First-principles data

Q: What does r2SCAN+rVV10 give for Ti5Se4S2Cl8 in P3?
A: The volume is 26 Å³ per atom.

Task: estimate the DFT-PBE result for lithium manganese nickel germanide (LiMnNiGe) in F-43m.
Answer: volume 12 Å³ per atom